Computed values

La5Pb3P [P6_3/mcm] / r2SCAN meta-GGA / ρ × λ (worst axis) 328 ×10⁻¹⁶ Ω m²
C13H10Br2FNO [P-1] / r2SCAN+rVV10 / theoretical E_gap 2.43 eV
RbLiTiS3 [C2/c] / HSE06 hybrid DFT / theoretical E_gap 2.14 eV
Ti2NiPdCu2In2 [P-4m2] / r2SCAN meta-GGA / unscreened free-electron (Drude) plasma energy 3.12 eV / unscreened plasma energy (minimum over polarisation directions) 3.05 eV / energy of the lowest plasmon mode 13.50 eV / solar energy absorption of an opaque layer 49 % / luminous transmittance T_lum for a 10 nm thin film 30 % / hyperbolic bandwidth 0.00 eV
MgS2 [Pa-3] / r2SCAN meta-GGA / bulk elastic modulus 66 GPa
NaCr(SO4)2 [P-3] / r2SCAN+U shifted to the HSE06 gap / n_∞ 1.68 / electronic part of the relative permittivity (ε_el) 2.82 / refractive index at 589 nm 1.70 / Δn(λ → ∞) 0.016 / double refraction for 589 nm light 0.017 / Abbe number 46
YbMnSi [Pnma] / r2SCAN meta-GGA / N_5d(E_F) of Yb in states/(eV·Yb atom) 0.20 / N_4f(E_F) of Yb in states/(eV·Yb atom) 1.47 / N_3d(E_F) of Mn in states/(eV·Mn atom) 0.25 / N_3p(E_F) of Si in states/(eV·Si atom) 0.13
Rb2VCl4 [I4/mmm] / r2SCAN+U+rVV10 / hole effective mass m_h* in the (001) plane 5.5 m₀
WCo7 [Fm-3m] / r2SCAN meta-GGA / bulk elastic modulus 237 GPa
AgGeTeSe [P4mm] / r2SCAN+rVV10 / ρ × λ (worst axis) 699 ×10⁻¹⁶ Ω m²
Ba(NH3)2S2 [P-1] / r2SCAN+SOC / valence-band spin-splitting energy 0.00 meV / valence-band spin-splitting strength α_v 0.00 eV Å / spin splitting of the conduction band 0.00 meV / conduction band spin splitting parameter α_c 0.00 eV Å
CuInSn [C2/m] / r2SCAN meta-GGA / 3d orbital population per Cu atom (occupied states) 9.7 / centre of gravity of the occupied Cu 3d states with respect to the Fermi energy -3.59 eV / 5s orbital population per In atom (occupied states) 1.3 / centre of gravity of the occupied In 5s states with respect to the Fermi energy -5.02 eV / 5p orbital population per In atom (occupied states) 1.9 / centre of gravity of the occupied In 5p states with respect to the Fermi energy -3.84 eV